Simulation summary

BaSrHgBi2 in Ima2 by MACE-MPA-0 (machine-learned potential) -> shear modulus (Hill average) 9.52 GPa, Young's modulus (Hill average) 25.31 GPa, highest zone-centre vibration of the computed cell 116.0 cm⁻¹, energy of mixing from Ba2HgBi2 and Sr2HgBi2 in the Ibam structure 8.831 meV/atom, Poisson's ratio (Hill average) 0.330, longitudinal speed of sound in a polycrystal 2.285 km/s
TiNiGe in #62, (010) surface, 3.7 Å thick film by PBE -> work function 4.16 eV
CoSO in #156, neutral interstitial boron atom, 27-atom host supercell, chemical potentials taken from the elemental phases by rev-vdW-DF2 -> formation energy -3.57 eV
CrAlO2Cl2 in #25, 2D sheet, 1-layer slab by rev-vdW-DF2 -> mean distance to the nearest neighbour 2.063 Å, height between the outermost atoms 5.057 Å, lattice constant a 3.156 Å, lattice constant b 3.770 Å
WMoTe4 in #187, neutral tellurium self-interstitial, 24-atom host supercell, chemical potentials taken from the elemental phases by LDA (remark: doubtful: it includes the strain energy of another functional's geometry) -> formation energy 3.51 eV
ScAlN2 in #59 by r²SCAN (remark: doubtful: it includes the strain energy of another functional's geometry) -> formation energy -1.75 eV per atom
AuAg9Bi2 in #65 by PET-MAD-S 1.6 (machine-learned potential) -> elastic Debye temperature 157.3 K
BaSrNiAsO6 in #216, neutral barium vacancy, 40 atoms per supercell by PBE (remark: doubtful) -> density of states within about 0.4 eV of the Fermi level 0.582 states/eV per atom
Al3GaTe2Se2 in #5 by AM05 -> density of states within about 0.4 eV of the Fermi level 0.102 states/eV per atom
β-Ga2O3 in #12, (100) surface, 12.1 Å thick film by PBE -> calculated band gap 1.98 eV [measured: bulk Ga2O3 (β, C2/m): optical gap = 4.7 eV (single crystal, (100) face, UV transmission)]
Hf2VRh in #123, (110) surface, 9.1 Å thick film by PBE -> work function 4.22 eV
Y2Sc3N5 in #139, (110) surface, 7.0 Å thick film by MACE-MPA-0 (machine-learned potential) -> surface energy 1.07 J/m²
Ba2SnTiO6 in #38 by r2SCAN0 -> calculated widest gap near the Fermi level 4.661 eV, calculated gap between filled and empty levels 4.661 eV
SnScSbTe4, neutral tellurium vacancy (next to 3 Sb) in a sheet, 28 atoms per supercell by LDA -> calculated gap between filled and empty levels 0.000 eV
Si2CGe in #8, (010) surface, 8.6 Å thick film by PBE -> work function 4.53 eV
MoSeTe in #164, 2D sheet, 1-layer slab by r²SCAN -> calculated band gap 1.48 eV
PtNiSi2 in #31, (100) surface, 7.0 Å thick film by PBE -> work function 4.84 eV
Li2BaMgAs2O8 in #147 by PBEsol+D3 (remark: doubtful) -> hole mass (harmonic mean over directions) 2.453 m_e
GaAl5As6 in #156, indium substitutional on gallium, substitution level 1/4 by LDA (remark: doubtful: it includes the strain energy of another functional's geometry) -> substitution energy 0.36 eV
BaCa2PbO in #123 by revPBE+D3(BJ) -> bulk modulus 45 GPa
Ga2ScN3 in P63mc, As substituting for N (next to 3 Ga and 1 Sc), 1 in 24 by PBE -> calculated widest gap near the Fermi level 0.790 eV, calculated gap between filled and empty levels 0.790 eV
WMo2S6 in #8 by r2SCAN+D3(BJ) -> formation energy -1.05 eV per atom
Mo4IrPt3 in #25 by PET-MAD-S 1.6 (machine-learned potential) -> formation energy -0.34 eV per atom
Ti2GeSi3 in #13, (001) surface, 8.6 Å thick film by PBEsol -> surface energy 2.01 J/m²